Simulation summary

We ran PBEsol+U on LaNaO$_{6}$Zr$_{2}$ in Cmmm (remark: doubtful) and found that its m$_{h}$* (harmonic average over directions) is 1.562 m_0.